First-principles data

ordered Ge0.25Si0.75 (#5) | MACE-MPA-0 (machine-learned potential) | cell volume per atom: 19.1 A^3/atom
ordered Cd0.5Zn0.5S (#156) | PW91 | hole effective mass (harmonic mean over directions): 0.400 m0